Calculated properties

Crystal  Space group  System  Method  Result
tetragonal CaBe2N2  I4/mcm  -  r2SCAN  ratio of bulk to shear moduli (K/G) 1.73; longitudinal speed of sound 8.85 km/s; sound velocity v_T (shear mode) 5.06 km/s; average sound velocity 5.62 km/s; Debye temperature 765 K; minimum lattice thermal conductivity 2.2 W/(m K)
rhombohedral Na3YbCl6  R3  -  r2SCAN+rVV10  Yb 5d electron count per atom (filled states) 1.9; Yb 4f electron count per atom (filled states) 13.1; Yb 4f-band center vs. VBM (occupied states) -1.39 eV; Cl 3p electron count per atom (filled states) 5.6; Cl 3p-band center vs. VBM (occupied states) -1.07 eV
rhombohedral MgCoMn3O8  R-3m  -  r2SCAN+U  μ_0M_s 0.49 T
trigonal PtAu2Sb6  P-31m  -  r2SCAN+rVV10  elastic stiffness constant C11 139 GPa; elastic stiffness constant C12 73.9 GPa; elastic stiffness constant C13 69.4 GPa; elastic stiffness constant C33 111 GPa; elastic stiffness constant C44 39.1 GPa; elastic stiffness constant C15 -5.0 GPa
rhombohedral MgCuAu4Al2  R-3m  -  r2SCAN  avg. Bader charge (Mg) 1.64 e; avg. Bader charge (Cu) 0.33 e; avg. Bader charge (Au) -1.38 e; avg. Bader charge (Al) 1.78 e
Tb2Al3Si2  C2/m  -  r2SCAN  elastic stiffness constant C46 1.1 GPa
orthorhombic Sc6RuGa5  Cmmm  99Ru Mössbauer spectrum  r2SCAN  ruthenium isomer shift referenced to metallic ruthenium -0.14 mm/s; electric quadrupole interaction parameter eQV_zz for ruthenium 0.19 mm/s; electric field gradient V_zz at Ru 2.40 ×10²¹ V/m²; EFG asymmetry parameter η at the Ru site 0.34
monoclinic Y2Cr4Co3C3  C2/c  -  r2SCAN  yttrium 4d density of states at the Fermi energy per eV per yttrium atom 0.21; chromium 3d density of states at the Fermi energy per eV per chromium atom 0.90; cobalt 3d density of states at the Fermi energy per eV per cobalt atom 0.54; carbon 2p density of states at the Fermi energy per eV per carbon atom 0.091
monoclinic K2(H6TeO6)(NO3)2·2H2O  P21/c  -  r2SCAN  K 3p electron count per atom (filled states) 6.0; K 3p-band center vs. VBM (occupied states) -10.84 eV; N 2p electron count per atom (filled states) 1.8; N 2p-band center vs. VBM (occupied states) -7.53 eV; H 1s electron count per atom (filled states) 0.3; H 1s-band center vs. VBM (occupied states) -6.66 eV
monoclinic Ca8PdAu2  Cm  -  r2SCAN  worst-axis ρ_0λ 32.4 ×10⁻¹⁶ Ω m²
rhombohedral NiFe3Sn2(PO4)6  R3  -  r2SCAN+U  electric field gradient V_zz at Ni 0.65 ×10²¹ V/m²; EFG asymmetry parameter η at the Ni site 0.00; magnitude of the Ni quadrupole coupling constant 2.56 MHz; position of the highest-frequency peak in the nickel NQR spectrum 1.28 MHz
Y2Pd2Bi  P4/mbm  -  r2SCAN  mean atomic volume 23 Å³/atom
monoclinic Sr4AlNbO8  P21/c  -  r2SCAN  hull distance 5 meV atom⁻¹; E_coh per atom 6.05 eV/atom; crystal density 4.87 g/cc
hexagonal Co2ZrSn  P63/mmc  -  r2SCAN  cobalt 3d density of states at the Fermi energy per eV per cobalt atom 0.52; zirconium 4d density of states at the Fermi energy per eV per zirconium atom 0.50; tin 5s density of states at the Fermi energy per eV per tin atom 0.007; tin 5p density of states at the Fermi energy per eV per tin atom 0.25
tetragonal Y2MgAl2  P4/mbm  -  r2SCAN  shear modulus μ 37.0 GPa; Young modulus 92.3 GPa; Poisson ratio (ν) 0.25; crystal density 3.47 g/cc; incompressibility K 60.7 GPa; elastic anisotropy (universal index) 2.0
BaMgPtGe2  I-4m2  -  r2SCAN  Ba 5p electron count per atom (filled states) 6.0; occupied Ba 5p band centre relative to E_F -13.08 eV; Pt 5d electron count per atom (filled states) 9.1; occupied Pt 5d band centre relative to E_F -3.00 eV; Ge 4s electron count per atom (filled states) 1.6; occupied Ge 4s band centre relative to E_F -8.32 eV